Calculated properties

crystal, system, theory, remark, DOS within ~0.2 eV of E_F [states/eV per atom]
AlCu, "(110) film, about 8 Å thick", MS2, doubtful, 0.394